Calculated properties

RPBE run on rock salt tantalum monocarbide (100) (remark: on (100), next to C and Ta) finished: activation barrier E_a for dissociating gaseous H₂ on the surface, calculated with the RPBE functional = 0.81 eV, RPBE transition-state energy for H₂ dissociation = 0.81 eV, dissociative chemisorption energy of H₂ with fragments on neighbouring sites at the RPBE level = 0.65 eV
HSE06 hybrid DFT run on mercury(II) oxide (HgO) (space group I4/mmm) finished: enthalpy of formation = -0.06 eV atom⁻¹; vs measured: HgO (yellow, orthorhombic, Pnma): formation enthalpy = -90.83 kJ/mol (298 K)
r2SCAN meta-GGA run on BaWN₃ (space group P2₁/c) finished: static permittivity ε_s in the screened Coulomb potential of a point charge = 15.7
r2SCAN+U run on Y₂Mn₂O₇ (space group Fd3̄m) finished: bulk modulus K = 205 GPa
r2SCAN meta-GGA run on Zr₂Pd (space group I4/mcm), neutral vacant palladium site, under palladium-rich conditions finished: ΔE_f = 2.62 eV
HSE06 hybrid DFT run on Ca4Sb3 (space group I-43d) finished: calculated electronic band gap = 0.00 eV
r2SCAN+rVV10 run on MgBeSe2 (space group I-42d), (110) surface finished: E_surf = 0.63 J m-2
DFT (PBEsol) run on Hf₅Si₃ (space group P6₃/mcm) finished: calculated electronic band gap = 0.00 eV
r2SCAN meta-GGA run on ZrFe2Si2 (space group Pbcm) finished: surface energy γ of the lowest-energy face in its most stable termination = 1.81 J m-2
r2SCAN meta-GGA run on ordered Hf₀.₂Ti₀.₈B (space group I4/m) finished: crystal density = 5.81 g cm⁻³, atomization energy per atom = 5.97 eV atom⁻¹, density of states at the Fermi level = 0.552 per eV per atom
r2SCAN meta-GGA run on Ca₂GaSnN (space group P2₁/m) finished: average volume per atom = 21.4 A^3/atom
r2SCAN meta-GGA run on Y₁₅CoO₁₆(O₂)₈ (space group Cm) finished: calculated electronic band gap = 1.03 eV
r2SCAN+rVV10 run on orthorhombic palladium diselenide finished: crystal density = 6.69 g cm⁻³, energy above the lowest-energy combination of other phases = 9 meV atom⁻¹, atomization energy per atom = 3.60 eV atom⁻¹, density of states at the Fermi level = 0.04 per eV per atom; vs measured: density = 6.77 g/cm³ (distorted pyrite-type orthorhombic)
r2SCANh run on ThHf₂N₄ (space group Cmcm) finished: calculated direct band gap = 0.98 eV, crystal density = 11.55 g cm⁻³, energy above the lowest-energy combination of other phases = -38 meV atom⁻¹
r2SCAN meta-GGA run on Fe₈Co₂Ga (100) (space group C2/m) finished: E_surf = 2.27 J m-2
r2SCAN meta-GGA run on La₃MnGaS₇ (space group P6₃) finished: enthalpy of formation = -1.97 eV atom⁻¹
r2SCAN meta-GGA run on PrTa₂N₄ (space group Cmcm), neutral vacant nitrogen site, under nitrogen-rich conditions finished: ΔE_f = 2.73 eV
r2SCAN meta-GGA run on GaTi₇N₈ (space group Fm3̄m) finished: shear modulus μ = 173 GPa, E = 432 GPa
HSE06, as a correction to r2SCAN+rVV10 run on zinc blende aluminium phosphide (110) finished: HSE06 ionisation potential (IP) = 6.19 eV, electron affinity (EA) from the HSE06 hybrid functional = 3.96 eV
r2SCAN meta-GGA run on GaAlAsP (space group I2₁2₁2₁) finished: shear modulus μ = 50 GPa, E = 125 GPa
r2SCAN meta-GGA run on Sn₁₆O₃₁ (space group Fmm2), without spin polarization finished: average volume per atom = 12.3 A^3/atom
r2SCAN meta-GGA run on Zr31NbGa16 (space group Fmm2) finished: enthalpy of formation = -0.53 eV atom⁻¹
r2SCAN+rVV10 run on RbInTe₂ (space group I4/mcm), neutral vacant tellurium site finished: change in net spin moment caused by a single vacancy = 0.00 μ_B
r2SCAN meta-GGA run on CaPd₄Si₂ (311) (space group P4₂/mnm) finished: E_surf = 1.38 J m-2
RPBE run on TiGe (space group Pnma), (210) surface finished: ΔE_H (RPBE) = 0.00 eV, adsorption energy of OH calculated with the RPBE functional = -0.73 eV, H adsorption energy minus OH adsorption energy (RPBE) = 0.74 eV
r2SCAN meta-GGA run on In₂Al₄O₉ (space group P3̄c1), zinc in an interstitial position (remark: with the framework broken) finished: single-atom zinc binding energy in the host = -5.25 eV
r2SCAN meta-GGA run on Ba₂ZnO₃ (space group C2/c) finished: enthalpy of formation = -2.46 eV atom⁻¹
r2SCAN meta-GGA run on Y2CoAl8 (space group P4/mmm) finished: enthalpy of formation = -0.45 eV atom⁻¹
r2SCAN meta-GGA run on Chevrel-phase YbMo₆S₈ (101̄0) finished: E_surf = 0.70 J m-2
r2SCAN meta-GGA run on Rb₂LiVO₄ (space group Cmc2₁) finished: depth of the hole polaron level = 1.38 eV, hole self-trapping energy = 0.55 eV
r2SCAN+U+rVV10 run on inverse spinel NFO (013) (space group Imma) finished: E_surf = 1.84 J m-2
r2SCAN meta-GGA run on SrSi₂O₅ (space group Cmce) finished: shear modulus μ = 83 GPa